With PBEsol, we obtain for ZnPdSr2N in P4/mmm, #123 an elastic constant C33 of 140.5 GPa, an elastic constant C44 of 33.49 GPa, a Drude plasma energy (mean over directions) of 4.010 eV, a Drude plasma energy (in the basal plane) of 3.629 eV, a Drude plasma energy (along c) of 4.679 eV and a resistivity times mean free path, ρλ (mean over directions) of 19.06 10⁻¹⁶ Ω m². With r²SCAN, we obtain for Al3GaAsSb3 in R3m, #160 a lowest optical phonon at the zone centre (negative if imaginary) of 43.53 cm⁻¹. With PBEsol+U, we obtain for CrAu2O2 in P-3m1, #164 a spin polarisation near the Fermi level of 80.93 % and a largest spin moment on one atom of 2.813 μB. With LDA, we obtain for In4CaSb2 in R-3m, #166 (remark: doubtful: it includes the strain energy of another functional's geometry) an energy of formation of -0.2 eV per atom. With HSE06, we obtain for NiAs-type NbS in P63/mmc (+3% biaxial strain in the (10-10) plane, other dimensions held) a calculated band gap of 0.0 eV. Calculations on Zr2Hf2GeSi in C2, #5 with WC (remark: doubtful: it includes the strain energy of another functional's geometry) yield an energy of mixing from Hf4GeSi and Zr4GeSi in the I422 structure of 1.828 meV/atom. With r²SCAN, we obtain for BiAl3Sb2O6 in C2/m, #12 an energy of formation of -2.1 eV per atom. Calculations on AlSc3Mg2O8 in R-3m, #166 with LDA (remark: doubtful: it includes the strain energy of another functional's geometry) yield an energy of formation of -3.6 eV per atom.